Calculated properties

A 2D sheet of SnTiSe4 was studied in LDA+SOC (remark: doubtful), where its density of states within about 0.2 eV of the Fermi level equals 0.214 states/eV per atom.

monoclinic NbTaY2O8 [C2] (-1.5% [001] uniaxial strain) was studied in MACE-MPA-0 (machine-learned potential), where its lowest optical phonon at the zone centre (negative if imaginary) equals 113.1 cm⁻¹.

Within DFT-r2SCAN, AgCu [P4/mmm] (+1.5% uniaxial strain along [001]) (remark: doubtful: the k-mesh, or the interpolation on it, may be too coarse) is found to have an energy relative to the unstrained cell of 0.669 meV/atom and a uniaxial stress, positive in tension of 1.104 GPa.

GaB5N6 [P-62m] (-0.8% biaxial strain in the (11-20) plane) was studied in r2SCAN+D3(BJ), where its volume equals 9 Å³ per atom.

Within revPBE, Sn2Si6C7Ge [P3m1] is found to have a computed band gap of 0.0 eV.

Within GW (G0W0 from PBE), zinc-blende BeSe is found to have a computed smallest direct gap of 5.812 eV. Measurements on it find a smallest direct gap of 5.5 eV (zincblende, direct gap at zone centre).

Within HSE06@PBE, monoclinic ordered Hf0.5Zr0.5O2 [Pc] is found to have a computed band gap of 6.0 eV.

Within DFT-r2SCAN, Pb6S5Se [P-3m1] (+3% biaxial strain in the (0001) plane) is found to have an electron effective mass of 0.18 electron masses.

Within rev-vdW-DF2, CdGeSb2Se5 [P3m1] (-0.5% biaxial strain in the (0001) plane) is found to have a strain normal to the (0001) plane of 0.525 %.

Within MS2, SnSiGe2 [R3m] is found to have a volume of 25 Å³ per atom.

tetragonal Ni3Pt3GeSi2 [I-4m2] was studied in PET-OMat-S (machine-learned potential), where its shear modulus (Hill average) equals 48.97 GPa, its Young's modulus (Hill average) equals 134.3 GPa, its elastic constant C11 equals 224.0 GPa, its elastic constant C12 equals 159.3 GPa, its elastic constant C13 equals 148.7 GPa and its elastic constant C33 equals 203.5 GPa.

NbWCo6 [P-6m2] was studied in LDA (VWN), where its density of states within about 0.2 eV of the Fermi level equals 0.964 states/eV per atom.

tetragonal SnTi2BaO6 [P4/mmm] was studied in PW91 (remark: doubtful: it includes the strain energy of another functional's geometry), where its formation energy equals -2.7 eV per atom.

Within DFT-r2SCAN, rhombohedral Mn2PCl [R-3m] (remark: not the ground state) is found to have a computed band gap of 0.0 eV.

orthorhombic NbTaK2O6 [Amm2] (+0.75% (001) biaxial strain) was studied in PET-MAD-S 1.6 (machine-learned potential), where its volume equals 13 Å³ per atom.

Within DFT-PBEsol, CdAs [Pbca] (+1.6% biaxial strain in the (001) plane, other dimensions held) is found to have an energy relative to the unstrained cell of 4.435 meV/atom and a mean in-plane stress, positive in tension of 2.103 GPa.

Within DFT-PBE, monoclinic In2GaBN4 [Cm] is found to have an electron effective mass of 0.09 electron masses.

rhombohedral ordered In0.5Ga0.5S [R3m] (+1% (0001) biaxial strain) was studied in r2SCAN+D4, where its hole mass (harmonic mean over directions) equals 0.342 m_e.

Within PET-OMat-S (machine-learned potential), trigonal Al6Pt3Ir [P3m1] (remark: without LO-TO splitting) is found to have a highest zone-center phonon of 355 cm⁻¹.

Si5C7 [Amm2] was studied in DFT-r2SCAN (remark: doubtful), where its density of states within about 0.4 eV of the Fermi level equals 0.149 states/eV per atom.

Within DFT-PBE, tetragonal WRbAs2F [P4/mmm] is found to have a formation energy of -0.4 eV per atom.

orthorhombic HfWSiPd [Pmmm] was studied in SevenNet-l3i5 (machine-learned potential) (remark: doubtful: it relaxed to a cell whose proportions differ from the given one's by over 8%), where its volume equals 16 Å³ per atom.

Within DFT-PBE, orthorhombic InSc3YN5 [Imm2] is found to have a formation energy of -1.5 eV per atom.

hexagonal MnSe [P6_3/mmc] (+1.5% (10-10) biaxial strain) was studied in MACE-MPA-0 (machine-learned potential) (remark: without LO-TO splitting), where its highest zone-center phonon equals 176 cm⁻¹.

MgCd2ZnS4 [P3m1] (P3m1 order with 30% unlike pairs) was studied in DFT-PBEsol, where its volume equals 23 Å³ per atom.

orthorhombic Co4RuSi10 [Immm] (+1.5% (001) biaxial strain) was studied in GFN1-xTB (tight binding), where its energy relative to the unstrained cell equals 3.157 meV/atom and its mean in-plane stress, positive in tension equals 2.749 GPa.

Within DFT-HSE06, Y2Ti2O5S2 [I4/mmm] (at 4 GPa) is found to have a computed smallest direct gap of 1.952 eV. Experimentally, Y2Ti2O5S2 (I4/mmm) at ambient pressure has a band gap of 1.9 eV.

hexagonal MoPBr [P-6m2] was studied in LAK (remark: doubtful: it includes the strain energy of another functional's geometry), where its formation energy equals 0.0 eV per atom.

orthorhombic Ni2LiNaO3 [P2_12_12_1] was studied in DFT-r2SCAN, where its magnetic moment equals 0.0 μB per atom.

Within revPBE, a sheet of V3GeSe8 is found to have a magnetic moment of 0.1 μB per atom.

orthorhombic Ti2ZrPb3O9 [Pmm2] (+1% (001) biaxial strain) was studied in SevenNet-l3i5 (machine-learned potential), where its volume equals 14 Å³ per atom.

TiO2 [P3121] was studied in revPBE, where its energy relative to the P6222 structure equals -0.02 meV/atom.